Calculated properties

Task: estimate the HSE06-D3(BJ)//r²SCAN+rVV10 result for the reaction C-H* + MoO2Cl2 → C-MoO2Cl* + HCl (ligand exchange on a hydrogen-ended surface) on diamond(111), with one H on each top C atom (0.88 nm² supercell) (remark: not checked against measurements).
Answer: ΔETS with reactants at infinite separation as reference 3.22 eV and ΔE‡_rev (adsorbed products) 2.15 eV